Computed values

1. clean (001) face of HfO2 in the monoclinic phase, surface Hf atom (bonded to 6 O, and to F of the adsorbate; 1.2 Å below the adsorbate-free surface's top heavy atom) beside reacted XeF2 (split into Xe (on Hf) and 2 × F (on Hf)), surface coverage 0.95 nm⁻²: HSE06 ΔSCF on r2SCAN+rVV10 geometries (remark: its lab check passed, but had no case like this; the surface is metastable, as it has a lower form; other products may be lower; less sure for a transition metal in a compound) E_B(Hf 4f7/2) − E_B(substrate Hf 4f7/2) 0.01 eV
2. the gas-phase ligand exchange Al(CH3)2Cl + BBr3 → Al(CH3)BrCl + BBr2CH3: transition-state theory with Eckart tunneling on ωB97M-V//ωB97X-D3(BJ) (remark: not checked against measurements) log10 of the per-collision reaction probability at 100 °C in the high-pressure limit -7.8, log10 of the per-collision reaction probability at 200 °C in the high-pressure limit -7.5, log10 of the per-collision reaction probability at 300 °C in the high-pressure limit -7.2, log10 of the per-collision reaction probability at 400 °C in the high-pressure limit -7.0
3. tetragonal strontium titanium oxide in I4/mcm, No. 140, aluminum dopant on a titanium site next to a fluorine dopant on an oxygen site, charge +1, spin 1/2, on the O site with 4 Sr and 2 Ti at a mean 2.49 Å, about C1 symmetry, nucleus: O with 1 Al at 1.88 Å, 1 Ti at 1.90 Å and 3 Sr at 2.75 to 2.80 Å, 2.71 Å from the atom with the most spin: r2SCAN on HSE06 geometries (remark: some of the distortion may be the host's own; in a test radical the isotropic part was over 25% off the all-electron value) isotropic hyperfine interaction with the oxygen-17 nucleus -3.18 MHz, electron–nuclear dipolar coupling constant T for ¹⁷O (A∥ = A_iso + 2T) -4.25 MHz
4. uncovered (110) face of molybdenum, band of the antisymmetric C-H stretch of CH3 bonded to three Mo (the lower in wavenumber of 2 such; one mode per cell) at the reacting site before the step Me* + H* → CH4 (earlier: CH4 dissociates at a bond to H), simulation cell of 1.1 nm²: r2SCAN+rVV10 (remark: not checked against measurements) infrared intensity per cell for polarization perpendicular to the surface 0.0 km/mol